formula, system, functional, remark, result
SiO2 on Si0.75Ge0.25(110) strained to Si, "Si dangling bond (backed by three Si, a centre of the Pb family) near the interface, 0.9 Å into the Si0.75Ge0.25 from interface 1, total charge 0, reaction: Si-H + HF → Si-F + H2", RPBE, one path at one site in one model; not checked against measurements, energy of the initial state relative to the neutral passivated site alone and HF in the gas 0.18 eV; energy of the transition state relative to the neutral passivated site alone and HF in the gas 1.75 eV; energy of the final state relative to the neutral passivated site alone and HF in the gas -0.29 eV; reaction energy from separated reactants to separated products -0.76 eV
Ga dangling bond back-bonded to three N atoms near the interface of SiO2 on the polar faces of GaN, "0.7 Å into the GaN from interface 1, the Ga face, (0001), of GaN against SiO2, total charge 0, reaction: among the atoms of Ga-H + HF, a step that breaks Ga-O and F-H and forms Ga-F and H-H", RPBE, one path at one site in one model; the H2 is bound to the site; an end point may not be fully relaxed; not checked against measurements, energy of the initial state relative to the neutral passivated site alone and HF in the gas 0.26 eV
Ga dangling bond with two As and one O back-bond near the Al2O3/Ga-terminated GaAs(001) interface, "0.8 Å into the GaAs from interface 1, the upper cation-terminated (001) face of GaAs against Al2O3, total charge 0, reaction: among the atoms of Ga-H + HF, a step that breaks Ga-H, Al-O, Al-O, O-Al and F-H and forms Ga-O, O-Al, O-Al, Al-F, Al-F, Al-O, Al-O and H-H", HISS, "one path at one site in one model; the start was held apart, and is no minimum; not checked against measurements", energy of the initial state relative to the neutral passivated site alone and HF in the gas 0.79 eV